adsorbed F atom on O-precovered Ir(111), O precoverage 7.8 × 10¹⁴ cm⁻² (slab area 1.03 × 10⁻¹⁴ cm² per cell) was studied in rev-vdW-DF2, where its d(F_ads–Ir_surf), shortest equals 1.96 Å.